Calculated properties

We ran r²SCAN-L on tetragonal TiTaNb2Ge2 (#99) and found that its N(E) within ~0.4 eV of EF is 0.513 states/eV per atom. We ran HSE on Zr2CuAs4 (P-4m2) (+1.5% biaxial strain in the (001) plane, other dimensions held) and found that its N(E) within ~0.2 eV of EF is 0.166 states/eV per atom, its elastic strain energy is 7.427 meV/atom and its half-trace of the in-plane stress tensor (compression negative) is 4.132 GPa. When rhombohedral CsRb2Na3Bi2 (#166) is calculated with HSE, the ρ is 3.592 g/cm3, the nearest-neighbor distance averaged over all atoms is 3.405 Å, the cell length a is 6.879 Å, the lattice parameter c is 26.76 Å and the average of the 3 shortest interatomic distances from the Bi site is 3.091 Å. We ran r²SCAN on trigonal Ba3HfZr2O9 (#164) (remark: without LO-TO splitting) and found that its ω_max(Γ) is 787 cm⁻¹. When rhombohedral FeAuF6 (#148) (+0.8% (10-10) biaxial strain) is calculated with N12-SX, the maximum atom-resolved spin moment is 4.146 Bohr magnetons. We ran HSE on tetragonal HfNb2VC4 (#139) and found that its N(E) within ~0.2 eV of EF is 0.306 states/eV per atom. When tetragonal NaLiGa2Te4 (#82) is calculated with HSE, the lowest zone-centre optic mode frequency (negative when imaginary) is 41.73 cm⁻¹. We ran HSE on cubic MgZn7Si4 (#215) and found that its formation energy is 0.09 eV atom⁻¹. When tetragonal BaRh2AsP (#107) is calculated with PET-OMAD-S (machine-learned potential), the isotropic shear modulus μ (Hill approximation) is 42.20 GPa, the E_VRH is 108.2 GPa, the elastic modulus C11 is 155.1 GPa, the elastic modulus C12 is 72.29 GPa, the elastic modulus C13 is 51.64 GPa and the elastic modulus C33 is 105.4 GPa. When trigonal BaSr2Bi2 (#164) is calculated with revPBE0, the computed bandgap is 1.94 eV. When rhombohedral Ga2Al2P3Sb (#160) ([0001]–[1-100] shear strain: +2.25%) is calculated with r²SCAN, the lowest zone-centre optic mode frequency (negative when imaginary) is 51.00 cm⁻¹. When rhombohedral BaSrHf2O6 (#146) ([0001]–[11-20] shear strain: +1.5%) is calculated with PET-OMAD-S (machine-learned potential), the elastic strain energy is 0.534 meV/atom and the tangential stress is 0.734 GPa.